DFT results

Na3PSe4 [Pmn21] / DFT (LDA) (remark: doubtful: it includes the strain energy of another functional's geometry) / ΔHf -0.64 eV atom⁻¹